First-principles data

1. polar orthorhombic hafnium dioxide in Pca2_1, Ta substituting for Hf, charge -1, spin 1, about C1 symmetry, nucleus: O with 3 Hf at 2.03 to 2.14 Å, 3.54 Å from the atom with the most spin: HSE06 (remark: the electron may be partly the host's own) isotropic ¹⁷O hyperfine coupling a -5.01 MHz, axial ¹⁷O hyperfine coupling b (A∥ = a + 2b) -0.96 MHz, quadrupole coupling eQVzz/h of ¹⁷O 1.69 MHz, field-gradient asymmetry η 0.47, net spin on the atom (in its Voronoi cell) 0.023 electrons, net s spin on the atom (in its PAW sphere) 0.001 electrons
2. monoclinic zirconium oxide, Ca substituting for Zr, charge -1, spin 1/2, about C1 symmetry, nucleus: O with 2 Zr at 2.12 to 2.22 Å and 1 Ca at 2.28 Å, with the most spin: PBEsol on HSE06 geometries (remark: this charge is never the stable one) isotropic ¹⁷O hyperfine coupling a -18.3 MHz, axial ¹⁷O hyperfine coupling b (A∥ = a + 2b) -82.3 MHz, quadrupole coupling eQVzz/h of ¹⁷O -9.51 MHz, net spin on the atom (in its Voronoi cell) 0.571 electrons
3. α-Al2O3 in R-3c, C on Al's site next to Mg on Al's site, charge +2, spin 1, about C1 symmetry, nucleus: O with 3 Al at 1.86 to 2.06 Å, 2.75 Å from the atom with the most spin: DD-PBE0 on HSE06 geometries isotropic ¹⁷O hyperfine coupling a -28.5 MHz, axial ¹⁷O hyperfine coupling b (A∥ = a + 2b) -61.8 MHz, quadrupole coupling eQVzz/h of ¹⁷O -13.1 MHz, net spin on the atom (in its Voronoi cell) 0.795 electrons